Calculated properties

The reaction O-[C3H9Si]* + Ru(EtCp)(dmpd) → O-Ru(EtCp)* + [C3H9Si]dmpd (Ru(EtCp)(dmpd) = (2,4-dimethylpentadienyl)(ethylcyclopentadienyl)ruthenium) at a full inhibitor layer of (dimethylamino)trimethylsilane (bound by SiMe3(NMe2) + H* → SiC3H9* + C2H7N; 2.8 per nm²), less one molecule per cell, on amorphous SiO2 with 4.1 OH per nm² (1.45 nm² cell, gas at 10 Pa) was studied in transition-state theory on optB88-vdW//r2SCAN+rVV10 (remark: not checked against measurements; a higher saddle may lie on the way; from a constrained structure, not a true saddle; one patch of a glass that a learned potential made; the slab has a lower form; with estimated vibrations), where its lg(k/s⁻¹) for the reaction starting from the adsorbed state, 250 °C equals -13.9.
The reaction HfCl4 → HfCl3* + Cl* at a full inhibitor layer of ethanethiol (bound by EtSH + OH* → C2H5S* + H2O; 3.3 per nm²) on non-crystalline HfO2 with 6.7 surface OH groups per square nanometer (1.19 nm² cell, gas at 10 Pa) was studied in transition-state theory on optB88-vdW//r2SCAN+rVV10 (remark: not checked against measurements; from a constrained structure, not a true saddle; one patch of a glass that a learned potential made; the top may be a constrained point on the way into the layer; with estimated vibrations), where its lg(k/s⁻¹) for the reaction starting from the adsorbed state, 250 °C equals 2.0.
The reaction Mo(CO)6 → Mo(CO)5* + CO at a full inhibitor layer of ethanol (bound by EtOH + OH* → C2H5O* + H2O; 5.4 per nm²) on non-crystalline Al2O3 with 7.2 surface OH groups per square nanometer (1.11 nm² cell, gas at 10 Pa) was studied in transition-state theory on HSE06-D3(BJ)//r2SCAN+rVV10 (remark: not checked against measurements; a higher saddle may lie on the way; a surface atom is drawn up, over an unknown barrier; an unconfirmed saddle; one patch of a glass that a learned potential made; the slab has a lower form; with estimated vibrations), where its lg(k/s⁻¹) for the reaction starting from the adsorbed state, 250 °C equals -17.0.
Within transition-state theory on rev-vdW-DF2//r2SCAN+rVV10, the reaction SiMe3(NMe2) → SiMe3* + NMe2* (SiMe3(NMe2) = (dimethylamino)trimethylsilane) on O-precovered W(110) (θ = 0.5 ML, threefold hollows, 2×1 structure) (1.13 nm² cell, gas at 10 Pa) (remark: this method missed its lab check on sticking probabilities; with estimated vibrations) is found to have a lg(k/s⁻¹) for the reaction starting from the adsorbed state, 250 °C of 3.6.
Within transition-state theory on rev-vdW-DF2//r2SCAN+rVV10, the reaction Ru(tmm)(CO)3 → C7H5O3Ru* + H* (by C-H scission, with the H going to the surface's N; Ru(tmm)(CO)3 = tricarbonyl(trimethylenemethane)ruthenium) on bare TiN(100) slab (1.16 nm² cell, gas at 10 Pa) (remark: this method missed its lab check on sticking probabilities; with estimated vibrations) is found to have a lg(k/s⁻¹) for the reaction starting from the adsorbed state, 250 °C of -2.4.
The reaction O-[C3H9Si]* + MoO2Cl2 → O-MoOCl2(O[C3H9Si])* at a full inhibitor layer of (dimethylamino)trimethylsilane (bound by SiMe3(NMe2) + H* → SiC3H9* + C2H7N; 2.7 per nm²) on amorphous WO3 with 4.1 OH per nm² (a model of tungsten's native oxide) (1.46 nm² cell, gas at 10 Pa) was studied in transition-state theory on ωB97M-V//r2SCAN+rVV10 (remark: not checked against measurements; one patch of a glass that a learned potential made; with estimated vibrations), where its lg(k/s⁻¹) for the reaction starting from the adsorbed state, 400 °C equals -3.0.
The reaction EtOH → C2H5O* + H* (by C-H scission; EtOH = ethanol) on clean Co(0001) surface (0.84 nm² cell, gas at 10 Pa) was studied in transition-state theory on optB88-vdW//r2SCAN+rVV10 (remark: r2SCAN+rVV10 missed its lab check on sticking probabilities), where its lg(k/s⁻¹) for the reaction starting from the adsorbed state, 250 °C equals 4.2.
The reaction Mo(cht)(CO)2* + H2 → MoH(cht)(CO)2* + H* (with that H on an atom that held the fragment) on amorphous Si3N4 with 4.3 NH2 and 4.3 NH per nm², carrying the product of Mo(cht)(CO)3 → Mo(cht)(CO)2* + CO (1.16 nm² cell, gas at 10 Pa) was studied in transition-state theory on ωB97M-V//r2SCAN+rVV10 (remark: not checked against measurements; a lower path may exist; its edge-sharing tetrahedra may be unusually reactive; one patch of a glass that a learned potential made; the adsorbed and transition states count from slightly different forms of the surface; the reference surface relaxed to a lower form; the slab has a lower form; with estimated vibrations), where its lg(k/s⁻¹) for the reaction starting from the adsorbed state, 250 °C equals 1.8.
The reaction O-[C3H9Si]* + HfCl4 → O-HfCl3* + [C3H9Si]Cl at a full inhibitor layer of (dimethylamino)trimethylsilane (bound by SiMe3(NMe2) + H* → SiC3H9* + C2H7N; 2.7 per nm²) on amorphous MoO3 surface bearing 4.1 OH groups per square nanometer, a model of the native oxide on Mo metal (1.46 nm² cell, gas at 10 Pa) was studied in transition-state theory on optB88-vdW//r2SCAN+rVV10 (remark: not checked against measurements; an unconfirmed saddle; one patch of a glass that a learned potential made; with estimated vibrations), where its lg(k/s⁻¹) for the reaction starting from the adsorbed state, 250 °C equals -1.6.
The reaction Hf(MeCp)2Me(OMe) → Hf(MeCp)2(OMe)* + Me* (Hf(MeCp)2Me(OMe) = methoxo(methyl)bis(methylcyclopentadienyl)hafnium) at a full inhibitor layer of acetylacetone (enol) (bound by Hacac → C5H7O2* + ½ H2; 2.5 per nm²) on bare Ru(0001) (1.57 nm² cell, gas at 10 Pa) was studied in transition-state theory on rev-vdW-DF2//r2SCAN+rVV10 (remark: not checked against measurements; from a constrained structure, not a true saddle; with estimated vibrations), where its lg(k/s⁻¹) for the reaction starting from the adsorbed state, 250 °C equals 0.8.
Within transition-state theory on rev-vdW-DF2//r2SCAN+rVV10, the reaction Mo(MeCp)(CO)2(NO) → O* + C8H7MoNO2* (Mo(MeCp)(CO)2(NO) = dicarbonyl(methylcyclopentadienyl)(nitrosyl)molybdenum) at a full inhibitor layer of (dimethylamino)trimethylsilane (bound by SiMe3(NMe2) → SiC5H14N* + ½ H2; 2.0 per nm²), less one molecule per cell, on clean Mo(110) surface (1.54 nm² cell, gas at 10 Pa) (remark: not checked against measurements; an unconfirmed saddle; with estimated vibrations) is found to have a lg(k/s⁻¹) for the reaction starting from the adsorbed state, 250 °C of 12.2.
Within transition-state theory on rev-vdW-DF2//r2SCAN+rVV10, the reaction [C5H4N]* + HfI4 → I* + [C5H4N]HfI3* at a full inhibitor layer of pyridine (bound by pyridine → C5H4N* + ½ H2; 4.7 per nm²) on clean Cu(111) surface (1.48 nm² cell, gas at 10 Pa) (remark: not checked against measurements; a higher saddle may lie on the way; from a constrained structure, not a true saddle; with estimated vibrations) is found to have a lg(k/s⁻¹) for the reaction starting from the adsorbed state, 250 °C of -13.5.
Within transition-state theory on rev-vdW-DF2//r2SCAN+rVV10, the reaction Hf(NO3)4 → Hf(NO3)3* + NO3* on amorphous TiO2 with 4.1 OH per nm² (1.46 nm² cell, gas at 10 Pa) (remark: this method missed its lab check on sticking probabilities; a lower path may exist; one patch of a glass that a learned potential made) is found to have a lg(k/s⁻¹) for the reaction starting from the adsorbed state, 250 °C of 5.7.
The reaction Ge2H6 → GeH2(GeH3)* + H* (opening one of the surface's Si-Si bonds) on Si(100)-(2×1):Cl with one Cl per dimer atom (1.18 nm² cell, gas at 10 Pa) was studied in transition-state theory on HSE06-D3(BJ)//r2SCAN+rVV10 (remark: r2SCAN+rVV10 missed its lab check on sticking probabilities; a lower path may exist; with estimated vibrations), where its lg(k/s⁻¹) for the reaction starting from the adsorbed state, 250 °C equals -8.5.
Within transition-state theory on optB88-vdW//r2SCAN+rVV10, the reaction Hf(OtBu)4 → Hf(OtBu)3* + OtBu* (Hf(OtBu)4 = tetrakis(tert-butoxo)hafnium) on clean C54-TiSi2(001) (1.57 nm² cell, gas at 10 Pa) (remark: r2SCAN+rVV10 missed its lab check on sticking probabilities; the saddle may be that of another motion; the slab has a lower form) is found to have a lg(k/s⁻¹) for the reaction starting from the adsorbed state, 250 °C of 6.5.
Within transition-state theory on rev-vdW-DF2//r2SCAN+rVV10, the reaction O-H* + Ru(EtCp)2 → O-Ru(EtCp)* + EtCpH (Ru(EtCp)2 = bis(ethylcyclopentadienyl)ruthenium) at a full inhibitor layer of butanethiol (bound by BuSH + OH* → C4H9S* + H2O; 3.0 per nm²) on hydroxylated m-ZrO2(-111) slab carrying 4.5 bridging OH per nm² (1.33 nm² cell, gas at 10 Pa) (remark: not checked against measurements; from a constrained structure, not a true saddle; with estimated vibrations) is found to have a lg(k/s⁻¹) for the reaction starting from the adsorbed state, 250 °C of -21.6.